Computed values

SiO2 (R-3, #148) by r2SCAN0 → computed widest gap in the density of states around EF 8.572 eV, computed E_LUMO − E_HOMO 8.572 eV [observed: SiO2 (amorphous): band gap = 8.9 eV (approximate)]